First-principles data

antifluorite dipotassium sulfide, (111) surface plane, t_film = 17.2 Å / PW91 / electron affinity χ: 1.22 eV
InGa3Al2N6 (space group Pm), Pb substituting for Al (site 2 of 2), 1 in 4 / LDA (remark: doubtful: it includes the strain energy of another functional's geometry) / substitution energy: 5.77 eV
WMoS2Se2 (space group No. 6), 2D sheet, number of layers: 1 / rev-vdW-DF2 (remark: doubtful) / ionization potential: 6.10 eV
YCl, sheet / PBEsol / density of states within about 0.4 eV of the Fermi energy: 1.095 states/eV per atom
Si5C (space group No. 156), P_C defect, 1 of 4 replaced / r²SCAN / density of states within about 0.4 eV of the Fermi energy: 0.089 states/eV per atom
Mg2Si (space group Fm-3m), (111) surface, 18.3 Å film / RPBE / ionization potential: 3.17 eV
Cs4HfZrI8Br4 (space group No. 12) / PBE (remark: doubtful) / average electron effective mass: 1.08 mₑ
AlCl3 (space group C2/m), sheet, 3 layers / TPSS / electron affinity χ: 2.30 eV
Sn4PbS3Te2 (space group R3m) / PBEsol (remark: doubtful: the gap is so narrow that the bands may be crossed or inverted) / computed band gap: 0.08 eV
TaV2Nb3C6 (space group No. 12) / PBEsol / mean nearest-neighbour (NN) distance of tantalum for a coordination number of 6: 2.184 Å / mean nearest-neighbour (NN) distance of vanadium for a coordination number of 6: 2.136 Å
half-Heusler ScAuSn (space group No. 216), Sb_Sn defect, 1 of 8 replaced / r²SCAN (remark: doubtful: it includes the strain energy of another functional's geometry) / substitution energy: 0.42 eV
Ga2AlAs3 (space group No. 156) / PBE / heat of formation: -0.39 eV/atom
Sc4O3SeS2 (space group C2) / SevenNet-l3i5 (machine-learned potential) / heat of formation: -2.46 eV/atom
indium(II) selenide (InSe) (space group No. 160) / r²SCAN+rVV10 (remark: doubtful: it includes the strain energy of another functional's geometry) / heat of formation: -0.65 eV/atom [experiment: formation enthalpy -118 kJ/mol, or -0.6115 eV/atom (rhombohedral, 298 K)]
In4Sb3As (space group P-43m) / PBEsol (remark: doubtful) / largest normal-mode wavenumber at the simulation cell's Brillouin-zone center: 187.5 cm^-1
aluminium nitride (AlN), (11-20) surface plane, t_film = 9.4 Å / PET-OMat-S (machine-learned potential) / surface energy per unit area: 2.26 J m⁻²
MgPd2PtN3F3 (space group No. 6) / PET-MAD-S 1.6 (machine-learned potential) / largest normal-mode wavenumber at the simulation cell's Brillouin-zone center: 792.0 cm^-1
NbSb2 (space group C2/m) / PBEsol / heat of formation: -0.32 eV/atom
IrInBi (space group No. 216), Si_Bi defect, 1 of 8 replaced / LDA / substitution energy: -0.18 eV
Co2AlPb2 (space group No. 164), v_Al^{×} defect, 30-atom supercell / LDA (remark: doubtful) / M_tot per cell: 2.854 μ_B / highest spin magnetic moment among all atomic sites: 0.530 μ_B
Si2CGe (space group No. 156), B_C defect, 1 of 9 replaced / PBEsol / unit-cell edge length a: 3.429 Å / cell parameter along the c axis: 5.976 Å / average nearest-neighbor distance at the 4-coordinate dopant site: 2.060 Å / ΔV_atom/V_atom: 0.821 %
NaYS2 (space group R-3m), (11-20) surface, 8.0 Å film / BLYP (remark: doubtful: it includes the strain energy of another functional's geometry) / surface energy per unit area: 0.71 J m⁻²
ordered In0.5Al0.5O (space group No. 194), Pb_In defect, 1 of 8 replaced / PBEsol (remark: doubtful) / substitution energy: 1.16 eV
Cd5HgS6 (space group No. 6) / PBEsol / unit-cell edge length a: 7.152 Å / lattice parameter b: 4.133 Å / cell parameter along the c axis: 10.12 Å / density: 5.303 g/cm3 / average nearest-neighbor distance: 2.527 Å / ∠(a, c) of the conventional cell: 90.03 degrees
PbZnO2 (space group No. 11), (010) surface plane, t_film = 9.2 Å / r²SCAN / average nearest-neighbor distance: 1.966 Å / height difference between the highest and lowest nuclei in the film: 6.857 Å / minimum atomic pair distance r_min: 1.793 Å
CdCoSn2O6 (space group R3) / PBEsol / heat of formation: -1.35 eV/atom
ordered Ta0.5Nb0.5P (space group No. 25) / PBEsol / unit-cell edge length a: 3.316 Å / lattice parameter b: 3.316 Å / cell parameter along the c axis: 11.29 Å / density: 8.982 g/cm3 / average nearest-neighbor distance: 2.515 Å / minimum atomic pair distance r_min: 2.513 Å
SnGeSi4O12 (space group No. 21) / r²SCAN (remark: doubtful) / directionally averaged hole effective mass (harmonic mean): 2.353 mₑ
CuTe2Br (space group No. 14), (010) surface plane, t_film = 7.2 Å / BLYP+D3(BJ) (remark: doubtful: it includes the strain energy of another functional's geometry) / surface energy per unit area: 0.56 J m⁻²
InAl2Sb3 (space group No. 119), (100) surface plane, t_film = 6.7 Å / r²SCAN / computed band gap: 0.28 eV
Ca2PbF6 (space group P-3m1), (10-10) surface, 7.0 Å film / PBE0@PBE / ionization potential: 8.50 eV
HfZrMo2C4 (space group No. 12), (010) surface plane, t_film = 7.9 Å / PBEsol / average nearest-neighbor distance: 2.101 Å / height difference between the highest and lowest nuclei in the film: 6.374 Å / minimum atomic pair distance r_min: 1.993 Å